First-principles data

| crystal | space group | theory | result |
|---|---|---|---|
| Rh5AgIn4 | P4/mmm | r2SCAN | Im ε_inter at ħω = 0.5 eV 47; Im ε_inter at ħω = 0.75 eV 33; Im ε_inter at ħω = 1 eV 31; Im ε_inter at ħω = 1.25 eV 27; Im ε_inter at ħω = 1.5 eV 22; Im ε_inter at ħω = 2 eV 17 |
| La₂Cu₄GaSi₃ (lanthanum copper gallium silicide) | No. 115 | r2SCAN | Im ε_inter at ħω = 3 eV 13; Im ε_inter at ħω = 5 eV 8.9 |
| intermetallic ZrRu₄Ga₃ | No. 166 | r2SCAN | Im ε_inter at ħω = 0.5 eV 62; Im ε_inter at ħω = 0.75 eV 26; Im ε_inter at ħω = 1 eV 17; Im ε_inter at ħω = 1.25 eV 13; Im ε_inter at ħω = 1.5 eV 16; Im ε_inter at ħω = 2 eV 17 |
| intermetallic Fe₂Pd₂Pt | No. 71 | r2SCAN | Im ε_inter at ħω = 3 eV 15; Im ε_inter at ħω = 5 eV 5.9 |